First-principles data

Crystal & Symmetry & Case & Functional & Remark & Result \\
\hline
zinc-blende GaP & F-43m, cubic & (V_{P} + V_{Ga}) complex, ground-state configuration in each charge state & DFT (r2SCAN) & not checked against measurements & minimum principal component of the elastic dipole tensor, charge state +1, Fermi level at the valence band maximum (positive for expansion) -0.9 eV; middle of the three eigenvalues of the elastic dipole P, charge state q = +1, Fermi level pinned at the VBM, P > 0 for expansion 1.4 eV; P_max(q = +1, E_F = E_VBM), largest eigenvalue of the elastic dipole tensor (positive = expansion) 5.4 eV \\
wurtzite AlN & - & C_{Al} center, ground-state configuration in each charge state & hybrid DFT (HSE06) & not checked against measurements & minimum principal component of the elastic dipole tensor, charge state -1, Fermi level at the valence band maximum (positive for expansion) -16.0 eV; middle of the three eigenvalues of the elastic dipole P, charge state q = -1, Fermi level pinned at the VBM, P > 0 for expansion -10.3 eV; P_max(q = -1, E_F = E_VBM), largest eigenvalue of the elastic dipole tensor (positive = expansion) 6.7 eV \\
diamond cubic Si & Fd-3m, cubic & Si_{i} center, ground-state configuration in each charge state & DFT (r2SCAN) & - & minimum principal component of the elastic dipole tensor, charge state -1, Fermi level at the valence band maximum (positive for expansion) -0.1 eV; middle of the three eigenvalues of the elastic dipole P, charge state q = -1, Fermi level pinned at the VBM, P > 0 for expansion 8.1 eV; P_max(q = -1, E_F = E_VBM), largest eigenvalue of the elastic dipole tensor (positive = expansion) 11.3 eV \\
3C-SiC & F-43m, cubic & Fe_{i} center, in the lowest-energy configuration along its migration path & DFT-PBEsol & not checked against measurements & lowest eigenvalue of the elastic dipole tensor in charge state 0 (positive for lattice expansion) 10.6 eV; intermediate principal elastic dipole component, charge 0 (sign convention: positive = expansive) 13.0 eV; largest principal value of the elastic dipole tensor in charge state 0 (positive for lattice expansion) 13.0 eV \\
Ga1 In1 O4 Zn1 & P2/m, monoclinic & (F_{i} + Al_{Ga}) complex, ordered-cation model, ground-state structure for each q & hybrid DFT (HSE06) & not checked against measurements & minimum principal component of the elastic dipole tensor, charge state -1, Fermi level at the valence band maximum (positive for expansion) -1.6 eV; middle of the three eigenvalues of the elastic dipole P, charge state q = -1, Fermi level pinned at the VBM, P > 0 for expansion 6.6 eV; P_max(q = -1, E_F = E_VBM), largest eigenvalue of the elastic dipole tensor (positive = expansion) 11.9 eV \\
diamond (C) & - & (V_{C} + As_{C}) complex, ground-state configuration in each charge state & DFT (r2SCAN) & - & lowest eigenvalue of the elastic dipole tensor in charge state 0 (positive for lattice expansion) -17.3 eV; intermediate principal elastic dipole component, charge 0 (sign convention: positive = expansive) 28.0 eV; largest principal value of the elastic dipole tensor in charge state 0 (positive for lattice expansion) 33.1 eV \\
rutile SnO2 & P42/mnm & C on O's site, in its lowest form at each charge & DD-r²SCAN & not checked against measurements & minimum principal component of the elastic dipole tensor, charge state +2, Fermi level at the valence band maximum (positive for expansion) 0.7 eV; middle of the three eigenvalues of the elastic dipole P, charge state q = +2, Fermi level pinned at the VBM, P > 0 for expansion 7.6 eV; P_max(q = +2, E_F = E_VBM), largest eigenvalue of the elastic dipole tensor (positive = expansion) 21.2 eV \\
wurtzite GaN & P6_3mc, hexagonal & (N_{i} + N_{i}) complex, ground-state configuration in each charge state & DFT (r2SCAN) & not checked against measurements & lowest eigenvalue of the elastic dipole tensor in charge state 0 (positive for lattice expansion) 15.3 eV; intermediate principal elastic dipole component, charge 0 (sign convention: positive = expansive) 23.3 eV; largest principal value of the elastic dipole tensor in charge state 0 (positive for lattice expansion) 33.1 eV \\
beta-Si3N4 & P63/m & interstitial O, in its lowest form at each charge & DFT (r2SCAN) & the supercell may bias an open shell's anisotropy; not checked against measurements & minimum principal component of the elastic dipole tensor, charge state +1, Fermi level at the valence band maximum (positive for expansion) 6.6 eV; middle of the three eigenvalues of the elastic dipole P, charge state q = +1, Fermi level pinned at the VBM, P > 0 for expansion 15.4 eV; P_max(q = +1, E_F = E_VBM), largest eigenvalue of the elastic dipole tensor (positive = expansion) 25.8 eV \\
monoclinic ZrO2 & P2_1/c, monoclinic & Si_{Zr} center, ground-state configuration in each charge state & hybrid DFT (HSE06) & the supercell may bias an open shell's anisotropy; not checked against measurements & minimum principal component of the elastic dipole tensor, charge state -1, Fermi level at the valence band maximum (positive for expansion) -0.1 eV; middle of the three eigenvalues of the elastic dipole P, charge state q = -1, Fermi level pinned at the VBM, P > 0 for expansion 3.0 eV; P_max(q = -1, E_F = E_VBM), largest eigenvalue of the elastic dipole tensor (positive = expansion) 7.7 eV \\
ZrSiO4 & I41/amd & vacancy of O next to a vacancy of O, in its lowest form at each charge & DD-r²SCAN & not checked against measurements & lowest eigenvalue of the elastic dipole tensor in charge state 0 (positive for lattice expansion) -11.2 eV; intermediate principal elastic dipole component, charge 0 (sign convention: positive = expansive) -4.7 eV; largest principal value of the elastic dipole tensor in charge state 0 (positive for lattice expansion) -4.1 eV \\
monoclinic HfO2 & P2_1/c, monoclinic & P_{i} center, in the lowest-energy configuration along its migration path & DFT-PBEsol & not checked against measurements & minimum principal component of the elastic dipole tensor, charge state -1, Fermi level at the valence band maximum (positive for expansion) 5.2 eV; middle of the three eigenvalues of the elastic dipole P, charge state q = -1, Fermi level pinned at the VBM, P > 0 for expansion 14.4 eV; P_max(q = -1, E_F = E_VBM), largest eigenvalue of the elastic dipole tensor (positive = expansion) 23.8 eV \\
monoclinic Ga2O3 & - & Bi_{Ga} center, ground-state configuration in each charge state & DD-r²SCAN & the supercell may bias an open shell's anisotropy; not checked against measurements & minimum principal component of the elastic dipole tensor, charge state +1, Fermi level at the valence band maximum (positive for expansion) 14.8 eV; middle of the three eigenvalues of the elastic dipole P, charge state q = +1, Fermi level pinned at the VBM, P > 0 for expansion 16.3 eV; P_max(q = +1, E_F = E_VBM), largest eigenvalue of the elastic dipole tensor (positive = expansion) 18.7 eV \\
alpha-quartz SiO2 & P3221 & Be on Si's site, in its lowest form at each charge & DD-r²SCAN & the spin is unsure; depends on the cell's size; not checked against measurements & lowest eigenvalue of the elastic dipole tensor in charge state 0 (positive for lattice expansion) -9.2 eV; intermediate principal elastic dipole component, charge 0 (sign convention: positive = expansive) 4.6 eV; largest principal value of the elastic dipole tensor in charge state 0 (positive for lattice expansion) 9.9 eV \\
zinc-blende Si0.5Ge0.5 & - & (P_{Ge} + B_{Ge}) complex, ordered phase of the alloy, minimum-energy defect configuration at each q & DFT (r2SCAN) & not checked against measurements & lowest eigenvalue of the elastic dipole tensor in charge state 0 (positive for lattice expansion) -14.6 eV; intermediate principal elastic dipole component, charge 0 (sign convention: positive = expansive) -14.4 eV; largest principal value of the elastic dipole tensor in charge state 0 (positive for lattice expansion) -14.0 eV \\
MnP-type NiSi & - & W_{Ni} center & RPBE & not checked against measurements & lowest eigenvalue of the elastic dipole tensor (positive for lattice expansion) 5.2 eV; second-largest principal component of the elastic dipole tensor (positive if the defect expands the lattice) 8.9 eV; maximum eigenvalue of the elastic dipole tensor P_ij (positive = expansive) 11.2 eV \\
Mg1 O1 & Fm-3m, cubic & (V_{O} + N_{O}) complex, ground-state configuration in each charge state & hybrid DFT (HSE06) & not checked against measurements & minimum principal component of the elastic dipole tensor, charge state +1, Fermi level at the valence band maximum (positive for expansion) 5.4 eV; middle of the three eigenvalues of the elastic dipole P, charge state q = +1, Fermi level pinned at the VBM, P > 0 for expansion 8.4 eV; P_max(q = +1, E_F = E_VBM), largest eigenvalue of the elastic dipole tensor (positive = expansion) 9.1 eV \\
theta-CuAl2 & I4/mcm, tetragonal & S_{Al} center & DFT-PBEsol & not checked against measurements & lowest eigenvalue of the elastic dipole tensor (positive for lattice expansion) -2.2 eV; second-largest principal component of the elastic dipole tensor (positive if the defect expands the lattice) -1.4 eV; maximum eigenvalue of the elastic dipole tensor P_ij (positive = expansive) 3.3 eV \\
θ-TaN & - & Y_{Ta} center & DFT-PBEsol & not checked against measurements & lowest eigenvalue of the elastic dipole tensor (positive for lattice expansion) 9.5 eV; second-largest principal component of the elastic dipole tensor (positive if the defect expands the lattice) 13.6 eV; maximum eigenvalue of the elastic dipole tensor P_ij (positive = expansive) 13.6 eV \\
anatase TiO2 & I41/amd & Sb on Ti's site, in its lowest form at each charge & hybrid DFT (HSE06) & not checked against measurements & minimum principal component of the elastic dipole tensor, charge state +1, Fermi level at the valence band maximum (positive for expansion) 6.4 eV; middle of the three eigenvalues of the elastic dipole P, charge state q = +1, Fermi level pinned at the VBM, P > 0 for expansion 6.4 eV; P_max(q = +1, E_F = E_VBM), largest eigenvalue of the elastic dipole tensor (positive = expansion) 7.3 eV \\
ZB GaAs & - & W_{i} center, ground-state configuration in each charge state & hybrid DFT (HSE06) & - & minimum principal component of the elastic dipole tensor, charge state +2, Fermi level at the valence band maximum (positive for expansion) 4.5 eV; middle of the three eigenvalues of the elastic dipole P, charge state q = +2, Fermi level pinned at the VBM, P > 0 for expansion 6.0 eV; P_max(q = +2, E_F = E_VBM), largest eigenvalue of the elastic dipole tensor (positive = expansion) 6.0 eV \\
alpha-Al2O3 & R-3c, rhombohedral & Rh_{Al} center, ground-state configuration in each charge state & DD-r²SCAN & not checked against measurements & lowest eigenvalue of the elastic dipole tensor in charge state 0 (positive for lattice expansion) 8.9 eV; intermediate principal elastic dipole component, charge 0 (sign convention: positive = expansive) 9.6 eV; largest principal value of the elastic dipole tensor in charge state 0 (positive for lattice expansion) 9.6 eV \\
rock-salt TiN & - & Pd_{Ti} center & DFT (r2SCAN) & not checked against measurements & lowest eigenvalue of the elastic dipole tensor (positive for lattice expansion) 8.4 eV; second-largest principal component of the elastic dipole tensor (positive if the defect expands the lattice) 8.4 eV; maximum eigenvalue of the elastic dipole tensor P_ij (positive = expansive) 11.6 eV \\
A-type La2O3 & - & N_{O} center, ground-state configuration in each charge state & DD-r²SCAN & not checked against measurements & minimum principal component of the elastic dipole tensor, charge state -1, Fermi level at the valence band maximum (positive for expansion) 0.9 eV; middle of the three eigenvalues of the elastic dipole P, charge state q = -1, Fermi level pinned at the VBM, P > 0 for expansion 4.5 eV; P_max(q = -1, E_F = E_VBM), largest eigenvalue of the elastic dipole tensor (positive = expansion) 4.5 eV \\